Computed values

## TaNiSi2 in Pmn21, (100) surface, 6.1 Å film
DFT (PBEsol) results
remark: doubtful: it includes the strain energy of another functional's geometry
surface energy per unit area: 1.58 J/m2

## Ta2NbAl9 (1 0 0) in #12, 13.6 Å thick
DFT (PBE) results
remark: doubtful: it includes the strain energy of another functional's geometry
surface energy per unit area: 1.73 J/m2

## trirutile magnesium ditantalate (1 0 0), 7.1 Å thick
DFT (LDA) results
remark: doubtful: it includes the strain energy of another functional's geometry
surface energy per unit area: 1.48 J/m2

## KO3Br (11-20) in #160, 8.9 Å thick
PBE+D4 results
surface energy per unit area: 0.24 J/m2